| formula | space group | functional | result |
|---|---|---|---|
| OsLaSi3 | I4mm | DFT (r2SCAN) | principal component of the electric field gradient at the lanthanum site 2.47 ×10²¹ V/m²; EFG asymmetry parameter η at the La site 0.00; La NQCC (absolute value) 12.3 MHz; highest-frequency La NQR line 2.64 MHz |
| Al9Y2La | R-3m | DFT (r2SCAN) | principal component of the electric field gradient at the lanthanum site 0.39 ×10²¹ V/m²; EFG asymmetry parameter η at the La site 0.00; La NQCC (absolute value) 1.93 MHz; highest-frequency La NQR line 0.414 MHz; principal component of the electric field gradient at the yttrium site 0.98 ×10²¹ V/m²; EFG asymmetry parameter η at the Y site 0.00 |
| Cu5AgAu4 | P4/mmm | DFT (r2SCAN) | principal component of the electric field gradient at the silver site 1.83 ×10²¹ V/m²; EFG asymmetry parameter η at the Ag site 0.00 |
| InTi4Ge7 | I-4m2 | DFT (r2SCAN) | principal component of the electric field gradient at the indium site -2.41 ×10²¹ V/m²; EFG asymmetry parameter η at the In site 0.00; In NQCC (absolute value) 45.0 MHz; highest-frequency In NQR line 7.51 MHz |
| W3MoTe4Se4 | P3m1 | r²SCAN+rVV10 | principal component of the electric field gradient at the molybdenum site -8.59 ×10²¹ V/m²; EFG asymmetry parameter η at the Mo site 0.00; Mo NQCC (absolute value) 4.57 MHz; highest-frequency Mo NQR line 1.37 MHz |
| Rh4MgLa2Sb3 | P-4m2 | DFT (r2SCAN) | principal component of the electric field gradient at the lanthanum site 4.20 ×10²¹ V/m²; EFG asymmetry parameter η at the La site 0.48; La NQCC (absolute value) 20.9 MHz; highest-frequency La NQR line 4.38 MHz; principal component of the electric field gradient at the magnesium site 0.58 ×10²¹ V/m²; EFG asymmetry parameter η at the Mg site 0.00 |
| AgTi3N | Cmcm | DFT (r2SCAN) | principal component of the electric field gradient at the silver site 7.36 ×10²¹ V/m²; EFG asymmetry parameter η at the Ag site 0.01; principal component of the electric field gradient at the nitrogen site 0.49 ×10²¹ V/m²; EFG asymmetry parameter η at the N site 0.05; N NQCC (absolute value) 0.245 MHz; highest-frequency N NQR line 0.187 MHz |
| Tl2Au2P2Se6 | C2/m | r²SCAN+rVV10 | principal component of the electric field gradient at the thallium site 3.49 ×10²¹ V/m²; EFG asymmetry parameter η at the Tl site 0.86; principal component of the electric field gradient at the phosphorus site -1.07 ×10²¹ V/m²; EFG asymmetry parameter η at the P site 0.04 |
| C2H6O6Sr | P212121 | r²SCAN+rVV10 | principal component of the electric field gradient at the strontium site 3.06 ×10²¹ V/m²; EFG asymmetry parameter η at the Sr site 0.98; Sr NQCC (absolute value) 22.5 MHz; highest-frequency Sr NQR line 3.44 MHz |
| Al4NiSc5 | P4/mmm | DFT (r2SCAN) | principal component of the electric field gradient at the nickel site -0.65 ×10²¹ V/m²; EFG asymmetry parameter η at the Ni site 0.00; Ni NQCC (absolute value) 2.55 MHz; highest-frequency Ni NQR line 1.28 MHz |
| Al3InZn4Ba2 | P-4m2 | DFT (r2SCAN) | principal component of the electric field gradient at the barium site 3.50 ×10²¹ V/m²; EFG asymmetry parameter η at the Ba site 0.10; Ba NQCC (absolute value) 20.0 MHz; highest-frequency Ba NQR line 10.0 MHz; principal component of the electric field gradient at the indium site -7.39 ×10²¹ V/m²; EFG asymmetry parameter η at the In site 0.00 |
| huntite-type GdGa3B4O12 | - | DFT (r2SCAN) | principal component of the electric field gradient at the gadolinium site -10.0 ×10²¹ V/m²; EFG asymmetry parameter η at the Gd site 0.00; Gd NQCC (absolute value) 309 MHz; highest-frequency Gd NQR line 154 MHz; principal component of the electric field gradient at the gallium site -1.18 ×10²¹ V/m²; EFG asymmetry parameter η at the Ga site 0.26 |